DFT results

Fm-3m NaI(110) on R-3m KLaO2(10-14); r2SCAN+rVV10; W_sep 0.316 J m-2; shortest nearest-neighbour distance across the interface 2.28 Å; interface dipole potential step ΔV 0.755 eV
SrF2 (111)/TlInSe2 (100); r2SCAN+rVV10; W_sep 0.244 J m-2; shortest nearest-neighbour distance across the interface 3.22 Å; interface dipole potential step ΔV -0.112 eV
I-42d MgGeP2(110) on P-3m1 Ho2O2Se(0001); r2SCAN+rVV10; W_sep 0.709 J m-2; shortest nearest-neighbour distance across the interface 1.76 Å; interface dipole potential step ΔV 1.06 eV
Ag (100)/cubic PbTiO3 (100); r2SCAN+rVV10 (remark: this method failed a lab check: work of separation); W_sep 1.04 J m-2
ScSe (100)/CaNb2O6 (110); r2SCAN+rVV10 (remark: this method failed a lab check: work of separation); W_sep 1.37 J m-2
YMg (110)/SrO (100); r2SCAN+rVV10 (remark: this method failed a lab check: work of separation); W_sep 0.935 J m-2
Al (110)/Pb2ZrTiO6 (110) [perovskite (100)]; r2SCAN+rVV10 (remark: this method failed a lab check: work of separation); W_sep 1.41 J m-2
Ti2O (10-10)/Cu2HgSiSe4 (010); r2SCAN+rVV10 (remark: this method failed a lab check: work of separation); W_sep 3.08 J m-2